Computed values

- two-layer pseudowollastonite (calcium metasilicate) in C2/c: HSE06, on the structure from r2SCAN, of the electrons alone, at long wavelengths birefringence in HSE06 0.039, refractive index in HSE06 1.621; vs experiment: refractive index 1.611 (pseudowollastonite, at 589 nm); CaSiO3 (wollastonite, triclinic, P-1): size of the birefringence 0.014 (at 589 nm, natural mineral)
- SbP in Cmc21: HSE06, on the structure from r2SCAN+D4, of the electrons alone, at long wavelengths birefringence in HSE06 0.607, refractive index in HSE06 3.988
- Au1 Ir9 Sb10 Sc2 Zr8 in Cm: HSE06, on the structure from r2SCAN+rVV10, of the electrons alone, at long wavelengths birefringence in HSE06 0.011, refractive index in HSE06 3.733
- Ge1 Se1 Sn1 Te1 in R3m: HSE06, on the structure from r2SCAN+rVV10, of the electrons alone, at long wavelengths birefringence in HSE06 0.321, refractive index in HSE06 5.080